Calculated properties

| Crystal | Space group | Case | Method | Remark | Result | observed |
|---|---|---|---|---|---|---|
| K2LiAgBr2Cl2 | Pmm2 | - | PET-OMat-S (machine-learned potential) | - | G_Hill 6.87 GPa; aggregate Young's modulus Y (VRH) 18.28 GPa; Poisson's ratio (Hill) 0.330; longitudinal sound velocity vl (polycrystalline) 3.005 km/s; polycrystalline transverse sound velocity 1.514 km/s; θD from the mean sound velocity 163.9 K | - |
| SrBiFeSnO6 | R3 | - | PET-OMat-S (machine-learned potential) | not the ground state | G_Hill 61.65 GPa; aggregate Young's modulus Y (VRH) 158.8 GPa; elastic stiffness constant C11 229.8 GPa; elastic stiffness constant C12 111.5 GPa; elastic stiffness constant C13 68.33 GPa; elastic stiffness constant C33 183.3 GPa | - |
| WCo | Pm-3m | - | EAM (force field) | not the ground state | G_Hill 93.09 GPa; aggregate Young's modulus Y (VRH) 249.6 GPa; elastic stiffness constant C11 338.9 GPa; elastic stiffness constant C12 222.0 GPa; elastic stiffness constant C44 127.2 GPa; Poisson's ratio (Hill) 0.341 | - |
| Mn3Fe2Pt | P3m1 | - | PET-OMat-S (machine-learned potential) | not the ground state | G_Hill 108.1 GPa; aggregate Young's modulus Y (VRH) 256.6 GPa; elastic stiffness constant C11 338.2 GPa; elastic stiffness constant C12 94.42 GPa; elastic stiffness constant C13 19.32 GPa; elastic stiffness constant C33 300.5 GPa | - |
| CaPdAs | P-6m2 | - | PET-MAD-S 1.6 (machine-learned potential) | - | G_Hill 22.85 GPa; aggregate Young's modulus Y (VRH) 61.05 GPa; elastic stiffness constant C11 136.1 GPa; elastic stiffness constant C12 96.54 GPa; elastic stiffness constant C13 44.12 GPa; elastic stiffness constant C33 47.51 GPa | - |
| Bi2O5 | C2/c | - | MACE-MPA-0 (machine-learned potential) | - | G_Hill 34.84 GPa; aggregate Young's modulus Y (VRH) 89.88 GPa; Poisson's ratio (Hill) 0.290; longitudinal sound velocity vl (polycrystalline) 3.788 km/s; polycrystalline transverse sound velocity 2.061 km/s; θD from the mean sound velocity 281.4 K | - |
| CoS2O7 | P-1 | - | PET-OMat-S (machine-learned potential) | - | G_Hill 18.67 GPa; aggregate Young's modulus Y (VRH) 48.18 GPa; Poisson's ratio (Hill) 0.290; longitudinal sound velocity vl (polycrystalline) 4.786 km/s; polycrystalline transverse sound velocity 2.602 km/s; θD from the mean sound velocity 357.3 K | - |
| RbLiRhF6 | P312 | - | SevenNet-0 (machine-learned potential) | - | G_Hill 10.62 GPa; aggregate Young's modulus Y (VRH) 28.02 GPa; elastic stiffness constant C11 43.39 GPa; elastic stiffness constant C12 22.20 GPa; elastic stiffness constant C13 15.91 GPa; elastic stiffness constant C33 38.46 GPa | - |
| Mg2InVO6 | R3 | - | SevenNet-l3i5 (machine-learned potential) | - | G_Hill 58.64 GPa; aggregate Young's modulus Y (VRH) 154.0 GPa; elastic stiffness constant C11 244.9 GPa; elastic stiffness constant C12 122.8 GPa; elastic stiffness constant C13 78.30 GPa; elastic stiffness constant C33 202.9 GPa | - |
| Pb3TeSeI2 | Cm | - | SevenNet-0 (machine-learned potential) | - | G_Hill 7.00 GPa; aggregate Young's modulus Y (VRH) 17.09 GPa; Poisson's ratio (Hill) 0.221; longitudinal sound velocity vl (polycrystalline) 1.753 km/s; polycrystalline transverse sound velocity 1.050 km/s; θD from the mean sound velocity 100.8 K | - |
| Ni2RhAl4 | R-3m | - | PET-OMat-S (machine-learned potential) | - | G_Hill 86.01 GPa; aggregate Young's modulus Y (VRH) 213.7 GPa; elastic stiffness constant C11 257.1 GPa; elastic stiffness constant C12 90.87 GPa; elastic stiffness constant C13 72.65 GPa; elastic stiffness constant C33 257.3 GPa | - |
| ErRu2GaC | Cmcm | - | PET-OMat-S (machine-learned potential) | - | G_Hill 42.80 GPa; aggregate Young's modulus Y (VRH) 117.4 GPa; Poisson's ratio (Hill) 0.371; longitudinal sound velocity vl (polycrystalline) 4.681 km/s; polycrystalline transverse sound velocity 2.118 km/s; θD from the mean sound velocity 283.9 K | - |
| C6H4F4Cl2N2 | P-1 | - | rVV10 | - | G_Hill 5.94 GPa; aggregate Young's modulus Y (VRH) 15.37 GPa; Poisson's ratio (Hill) 0.294 | - |
| Na4Si3Ge | Pmm2 | - | PET-OMAD-S (machine-learned potential) | - | G_Hill 17.18 GPa; aggregate Young's modulus Y (VRH) 42.97 GPa; Poisson's ratio (Hill) 0.250; longitudinal sound velocity vl (polycrystalline) 4.855 km/s; polycrystalline transverse sound velocity 2.802 km/s; θD from the mean sound velocity 322.9 K | - |
| Mn6IrCo | P4/mmm | - | MACE-MPA-0 (machine-learned potential) | - | G_Hill 103.5 GPa; aggregate Young's modulus Y (VRH) 241.4 GPa; elastic stiffness constant C11 299.2 GPa; elastic stiffness constant C12 -9.31 GPa; elastic stiffness constant C13 76.51 GPa; elastic stiffness constant C33 198.2 GPa | - |
| HfVNi4 | Pmmn | - | PET-OMat-S (machine-learned potential) | - | G_Hill 59.31 GPa; aggregate Young's modulus Y (VRH) 159.7 GPa; Poisson's ratio (Hill) 0.346; longitudinal sound velocity vl (polycrystalline) 5.026 km/s; polycrystalline transverse sound velocity 2.436 km/s; θD from the mean sound velocity 347.9 K | - |
| IrAuS4 | P2/m | - | MACE-MPA-0 (machine-learned potential) | - | G_Hill 36.15 GPa; aggregate Young's modulus Y (VRH) 89.49 GPa; Poisson's ratio (Hill) 0.238; longitudinal sound velocity vl (polycrystalline) 3.756 km/s; polycrystalline transverse sound velocity 2.203 km/s; θD from the mean sound velocity 271.4 K | - |
| Nb3Pd2 | I4/mmm | - | PET-OMAD-S (machine-learned potential) | - | G_Hill 62.98 GPa; aggregate Young's modulus Y (VRH) 170.6 GPa; elastic stiffness constant C11 328.1 GPa; elastic stiffness constant C12 104.0 GPa; elastic stiffness constant C13 145.1 GPa; elastic stiffness constant C33 315.5 GPa | - |
| Sc7Pd2Te2 | Imm2 | - | PET-OMat-S (machine-learned potential) | - | G_Hill 32.53 GPa; aggregate Young's modulus Y (VRH) 85.11 GPa; Poisson's ratio (Hill) 0.308; longitudinal sound velocity vl (polycrystalline) 4.748 km/s; polycrystalline transverse sound velocity 2.500 km/s; θD from the mean sound velocity 293.9 K | - |
| Zr2Li3Ga | Fmmm | - | MACE-MPA-0 (machine-learned potential) | - | G_Hill 27.50 GPa; aggregate Young's modulus Y (VRH) 71.39 GPa; Poisson's ratio (Hill) 0.298; longitudinal sound velocity vl (polycrystalline) 4.728 km/s; polycrystalline transverse sound velocity 2.535 km/s; θD from the mean sound velocity 323.7 K | - |
| NbRhCu4 | F-43m | - | SevenNet-l3i5 (machine-learned potential) | - | G_Hill 55.80 GPa; aggregate Young's modulus Y (VRH) 152.9 GPa; elastic stiffness constant C11 274.9 GPa; elastic stiffness constant C12 155.8 GPa; elastic stiffness constant C44 53.43 GPa; Poisson's ratio (Hill) 0.370 | - |
| Mg3PtAu2 | P4/mmm | - | PET-OMAD-S (machine-learned potential) | - | G_Hill 24.24 GPa; aggregate Young's modulus Y (VRH) 67.08 GPa; elastic stiffness constant C11 100.6 GPa; elastic stiffness constant C12 94.79 GPa; elastic stiffness constant C13 91.20 GPa; elastic stiffness constant C33 107.4 GPa | - |
| CoPt2Cu2 | P-3m1 | - | EAM (force field) | - | G_Hill 49.14 GPa; aggregate Young's modulus Y (VRH) 134.4 GPa; elastic stiffness constant C11 255.6 GPa; elastic stiffness constant C12 159.9 GPa; elastic stiffness constant C13 113.4 GPa; elastic stiffness constant C33 247.4 GPa | - |
| TiNiSn | F-43m | on the lattice of ZrNiSn | GGA-PBEsol | - | G_Hill 57.43 GPa; aggregate Young's modulus Y (VRH) 140.5 GPa; elastic stiffness constant C11 163.5 GPa; elastic stiffness constant C12 45.21 GPa; elastic stiffness constant C44 56.30 GPa | unstrained TiNiSn (half-Heusler, F-43m): shear modulus = 67.5 GPa (isotropic polycrystal, printed as c44, RUS), Young's modulus = 171.6 GPa (polycrystal, RUS) |
| Fe3Ir | P4/mmm | - | PET-OMat-S (machine-learned potential) | - | G_Hill 85.92 GPa; aggregate Young's modulus Y (VRH) 222.5 GPa; elastic stiffness constant C11 316.6 GPa; elastic stiffness constant C12 76.60 GPa; elastic stiffness constant C13 144.7 GPa; elastic stiffness constant C33 261.1 GPa | - |
| Cr2Pd3Ir3 | Fmmm | - | PET-OMat-S (machine-learned potential) | - | G_Hill 125.7 GPa; aggregate Young's modulus Y (VRH) 315.6 GPa; Poisson's ratio (Hill) 0.255; longitudinal sound velocity vl (polycrystalline) 5.115 km/s; polycrystalline transverse sound velocity 2.933 km/s; θD from the mean sound velocity 400.5 K | - |
| Pt3Co5Pd2 | P3m1 | - | EAM (force field) | - | G_Hill 60.93 GPa; aggregate Young's modulus Y (VRH) 167.4 GPa; elastic stiffness constant C11 318.1 GPa; elastic stiffness constant C12 201.9 GPa; elastic stiffness constant C13 161.4 GPa; elastic stiffness constant C33 308.4 GPa | - |
| Ga6As5Sb | P3m1 | - | MACE-MPA-0+D3(BJ) (machine-learned potential) | - | G_Hill 32.65 GPa; aggregate Young's modulus Y (VRH) 84.39 GPa; elastic stiffness constant C11 117.0 GPa; elastic stiffness constant C12 44.58 GPa; elastic stiffness constant C13 38.92 GPa; elastic stiffness constant C33 130.6 GPa | - |
| Li3TeS3F | R3m | - | GGA-PBEsol | - | G_Hill 7.85 GPa; aggregate Young's modulus Y (VRH) 21.29 GPa; elastic stiffness constant C11 55.43 GPa; elastic stiffness constant C12 21.69 GPa; elastic stiffness constant C13 10.50 GPa; elastic stiffness constant C33 35.80 GPa | - |
| CaWAs3 | C2/m | - | PET-OMAD-S (machine-learned potential) | - | G_Hill 17.38 GPa; aggregate Young's modulus Y (VRH) 44.61 GPa; Poisson's ratio (Hill) 0.284; longitudinal sound velocity vl (polycrystalline) 3.072 km/s; polycrystalline transverse sound velocity 1.688 km/s; θD from the mean sound velocity 193.1 K | - |
| La3Ru2Ge3 | C2/m | - | PET-OMat-S (machine-learned potential) | - | G_Hill 28.92 GPa; aggregate Young's modulus Y (VRH) 75.95 GPa; Poisson's ratio (Hill) 0.313; longitudinal sound velocity vl (polycrystalline) 3.810 km/s; polycrystalline transverse sound velocity 1.987 km/s; θD from the mean sound velocity 230.4 K | - |
| Cd4MnSe4Te | I-4 | - | PET-OMat-S (machine-learned potential) | - | G_Hill 13.90 GPa; aggregate Young's modulus Y (VRH) 37.59 GPa; elastic stiffness constant C11 57.74 GPa; elastic stiffness constant C12 32.57 GPa; elastic stiffness constant C13 37.12 GPa; elastic stiffness constant C33 53.18 GPa | - |